[DFT-PBEsol] tetragonal AgLiPdY3 [I4/mmm, No. 139]: bulk modulus = 65 GPa
[SevenNet-l3i5+D3(BJ) (machine-learned potential)] rhombohedral Rh4SbAs3Se4 [R3, No. 146]: bulk modulus = 139 GPa
[DFT-PBEsol] trigonal InCuAu4 [P3m1, No. 156]: bulk modulus = 140 GPa
[DFT-PBEsol] trigonal Sn2Co2Ge [P-3m1, No. 164]: bulk modulus = 128 GPa
[DFT (r2SCAN)] orthorhombic Mn4Ca2N2AsP [Amm2, No. 38] (remark: not the ground state; doubtful): bulk modulus = 95 GPa
[DFT (LDA)] MgHg2ZnTe4 [P-4m2]: bulk modulus = 46 GPa
[PET-MAD-S 1.6 (machine-learned potential)] orthorhombic Mg4CdS2Se3 [Imm2, No. 44]: bulk modulus = 52 GPa
[PET-OMAD-S (machine-learned potential)] orthorhombic BiAuRbCs [Ama2, No. 40]: bulk modulus = 14 GPa
[PET-OMat-S (machine-learned potential)] In4GaSb5 [Imm2]: bulk modulus = 39 GPa
[DFT-PBEsol] hexagonal MgY5 [P-6m2, No. 187]: bulk modulus = 40 GPa
[hybrid DFT (HSE06)] rhombohedral Bi2Au3KRb2 [R-3m, No. 166]: bulk modulus = 16 GPa
[hybrid DFT (HSE06)] trigonal La2SrSe3 [P-3m1, No. 164]: bulk modulus = 61 GPa
[PET-MAD-S 1.6 (machine-learned potential)] orthorhombic B4PAsSb2 [Pmm2, No. 25]: bulk modulus = 127 GPa
[DFT (r2SCAN)] Mg4SnS3Se2 [Imm2]: bulk modulus = 68 GPa
[DFT-PBEsol] K2MgZnSTe2 [Cm]: bulk modulus = 22 GPa
[DFT-PBEsol] hexagonal beryllium monoxide (BeO) [P63/m, No. 176]: bulk modulus = 173 GPa; vs observed: BeO (wurtzite, P63mc): bulk modulus = 224.4 GPa (298 K, adiabatic, Hill average from single-crystal constants, ultrasonic pulse)